Computed values

uncovered Cu(111) compared with a SiOCH surrogate, methylated amorphous SiO2 carrying 2.8 Si-bound CH3 and 1.4 OH per nm², initial uptake of HfCl4 after the inhibitor pyridine (100 Pa; a layer with a one-molecule gap in each cell wherever it stays), precursor pressure at the surface 10 Pa by transition-state theory on rev-vdW-DF2//r²SCAN+rVV10 (no better than guessing on published processes) (remark: this method missed its lab check on sticking probabilities; first steps on ideal surfaces, not a film's selectivity; one patch of a glass that a learned potential made; the limits are for a further step that takes 1 s or no time; the slab may have a lower form; this approach missed its lab check on selectivity; uptake on Cu(111) is rough) -> log10 uptake-rate ratio, Cu(111) over SiOCH, at 150 °C (lower bound) -7.3, log10 uptake-rate ratio, Cu(111) over SiOCH, at 250 °C (lower bound) -8.1, log10 uptake-rate ratio, Cu(111) over SiOCH, at 350 °C (lower bound) -8.7, upper bound of log_10(r_Cu(111)/r_SiOCH), r = uptake rate, at 150 °C 1.5, upper bound of log_10(r_Cu(111)/r_SiOCH), r = uptake rate, at 250 °C 2.0, upper bound of log_10(r_Cu(111)/r_SiOCH), r = uptake rate, at 350 °C 2.3